Simulation summary

compound, space group, system, method, remark, surface energy [J/m²]
HfPtSi2, #31, "(010) facet, 17.1 Å film", LDA, doubtful: it includes the strain energy of another functional's geometry, 2.07